First-principles data

crystal; space group; case; functional; remark; result
In2AlBSb4; Pmm2, orthorhombic; Si at the B position, 1 of 4 replaced; PBEsol; -; substitution energy -1.10 eV
aluminium oxide; Cmc21, orthorhombic; (100) surface plane, 14.6 Å thick layer; r2SCAN; -; ionization potential 8.96 eV
IrSn2; Fm-3m, cubic; Li at the Sn position, 1 of 16 replaced; OFR2; doubtful: it includes the strain energy of another functional's geometry; substitution energy 0.07 eV
CaGe2O5; Pbam, orthorhombic; Fe at the Ge position (6-fold site), 1 of 8 replaced; HSE06; doubtful: the run may have ended in a false, metastable or unconverged electronic or spin state; "net spin moment of the cell 2 μB; largest spin moment on one atom 1.999 μB"
Zr2Co3Al; P63/mmc, hexagonal; (10-10) surface plane, 8.7 Å thick layer; PBEsol; -; work function 3.88 eV
Li2MgTiO4; I-4m2; (100) surface, 8.1 Å film; WC; -; ionization potential 5.75 eV
Ti3V2Al; Cmmm, orthorhombic; -; HSEsol; -; elastic Debye temperature 345.4 K
Ca4SnP; P4/mmm, tetragonal; neutral Sn monovacancy, periodic cell with 24 atoms; rev-vdW-DF2; -; density of states within about 0.4 eV of the Fermi level 0.536 states/eV per atom
Ga6N2As3Sb; Pmm2; -; PET-OMat-S (machine-learned potential); -; elastic Debye temperature 342.3 K
Hf3Zr3Ti2N8; Cm, monoclinic; neutral Zr on the Ti site (site 2 of 2), periodic cell with 48 atoms; v2-sregTM; -; density of states within about 0.4 eV of the Fermi level 0.357 states/eV per atom
Zr4SnC2Sb; P-6m2, hexagonal; neutral H at an interstitial site, periodic cell with 32 atoms; vdW-DF2; -; density of states within about 0.4 eV of the Fermi level 0.439 states/eV per atom
Mg2CdHgSe4; I-42m, tetragonal; Bi at the Hg position, 1 of 4 replaced; r2SCAN; -; "lattice constant a 6.143 Å; lattice constant c 12.03 Å; mean distance from the doped site to its 4 nearest neighbours 2.852 Å; change in volume per atom 2.547 %"
BeZn5S3Se3; Cm; neutral S vacancy (site 2 of 3), 36-atom cell; r²SCANh; -; "theoretical widest gap near the Fermi level 2.690 eV; theoretical gap between filled and empty levels 2.690 eV"
M-YTaO4; C2/c; Ru substituting for Ta, 1 in 4; r2SCAN; -; "lattice constant a 6.896 Å; lattice constant b 10.93 Å; lattice constant c 5.039 Å; mean distance from the doped site to its 4 nearest neighbours 1.903 Å; change in volume per atom -0.525 %"
Sn4S3Se5; P3m1, trigonal; P at the Se position (site 2 of 5), 1 of 15 replaced; HSE06+D3(BJ); doubtful; theoretical widest gap near the Fermi level 0.558 eV
Ba2Mg3Al; R-3m, rhombohedral; neutral Mg on the Ba site, 24-atom supercell, elemental reference states; HSE06; doubtful: it includes the strain energy of another functional's geometry; formation energy 0.78 eV